DFT results

Calculations on conduction-band electrons in monoclinic MgAg$_{2}$SiSe$_{3}$S (space group Cm) with r2SCAN+SOC yield a Seebeck coefficient at 300 K (doping 1e+18 per cm³) of -284 μV/K, a Seebeck coefficient at 300 K (doping 1e+19 per cm³) of -115 μV/K and a Seebeck coefficient at 300 K (doping 1e+20 per cm³) of -31 μV/K.
With HSE06+SOC, we obtain for holes in orthorhombic NbCu$_{3}$Se$_{2}$S$_{2}$ (space group Cmm2) a Seebeck coefficient at 300 K (doping 1e+18 per cm³) of 450 μV/K, a Seebeck coefficient at 300 K (doping 1e+19 per cm³) of 261 μV/K, a Seebeck coefficient at 300 K (doping 1e+20 per cm³) of 139 μV/K and a Seebeck coefficient at 300 K (doping 1e+21 per cm³) of 67 μV/K.
Calculations on conduction-band electrons in triclinic CsCa(N$_{3}$)$_{3}$·H$_{2}$O (space group P$\bar{1}$) with r2SCAN+SOC yield a Seebeck coefficient at 300 K (doping 1e+18 per cm³) of -646 μV/K, a Seebeck coefficient at 300 K (doping 1e+19 per cm³) of -447 μV/K, a Seebeck coefficient at 300 K (doping 1e+20 per cm³) of -249 μV/K and a Seebeck coefficient at 300 K (doping 1e+21 per cm³) of -57 μV/K.
Calculations on holes in orthorhombic Sc$_{2}$TeS$_{2}$ (space group Immm) with r2SCAN+SOC (remark: The undoped crystal's own electrons and holes change the coefficient by 10 μV/K or more up to 10¹⁸ per cm³ at 900 K, and the second set's often at heavier doping and lower temperature too. Those values hang on the gap, and on giving electrons and holes the same relaxation time. r2SCAN usually makes a gap too narrow. HSE06 gives these bands a gap of 1.43 eV) yield a Seebeck coefficient at 300 K (doping 1e+18 per cm³) of 374 μV/K, a Seebeck coefficient at 300 K (doping 1e+19 per cm³) of 188 μV/K, a Seebeck coefficient at 300 K (doping 1e+20 per cm³) of 63 μV/K and a Seebeck coefficient at 300 K (doping 1e+21 per cm³) of 36 μV/K.
With r2SCAN+SOC, we obtain for holes in trigonal PdMgF$_{6}$ (space group P$\bar{3}$1c) (remark: The holes are so heavy that they may hop rather than move in bands, which the calculation assumes) a Seebeck coefficient at 300 K (doping 1e+18 per cm³) of 788 μV/K, a Seebeck coefficient at 300 K (doping 1e+19 per cm³) of 589 μV/K, a Seebeck coefficient at 300 K (doping 1e+20 per cm³) of 391 μV/K and a Seebeck coefficient at 300 K (doping 1e+21 per cm³) of 192 μV/K.
Calculations on holes in rhombohedral AlSiS (space group R$\bar{3}$m) with HSE06+SOC yield a Seebeck coefficient at 300 K (doping 1e+18 per cm³) of 509 μV/K, a Seebeck coefficient at 300 K (doping 1e+19 per cm³) of 314 μV/K, a Seebeck coefficient at 300 K (doping 1e+20 per cm³) of 134 μV/K and a Seebeck coefficient at 300 K (doping 1e+21 per cm³) of 14 μV/K.
Calculations on electrons in BaAl4O7 (space group Pnma) with HSE06+SOC yield a Seebeck coefficient at 300 K (doping 1e+18 per cm³) of -380 μV/K, a Seebeck coefficient at 300 K (doping 1e+19 per cm³) of -191 μV/K and a Seebeck coefficient at 300 K (doping 1e+20 per cm³) of -58 μV/K.
With r2SCAN+SOC, we obtain for conduction-band electrons in monoclinic SnHgAg$_{2}$Se$_{3}$S (space group Cm) (remark: The undoped crystal's own electrons and holes change the coefficient by 10 μV/K or more up to 10¹⁸ per cm³ at 600 K and up to 10¹⁹ at 900 K, and the second set's often at heavier doping and lower temperature too. Those values hang on the gap, and on giving electrons and holes the same relaxation time. r2SCAN usually makes a gap too narrow. HSE06 gives these bands a gap of 0.57 eV) a Seebeck coefficient at 300 K (doping 1e+18 per cm³) of -158 μV/K and a Seebeck coefficient at 300 K (doping 1e+19 per cm³) of -59 μV/K.